{"compound": "intermetallic MoRe₃", "space_group": "P-6m2", "method": "MACE-MPA-0 (machine-learned potential)", "mean atomic volume [Å^3/atom]": 15}
{"compound": "Al2TaNbO8", "space_group": "Cm", "system": "-3% biaxial strain in the (001) plane", "method": "PET-MAD-S 1.6+D3(BJ) (machine-learned potential)", "mean atomic volume [Å^3/atom]": 12}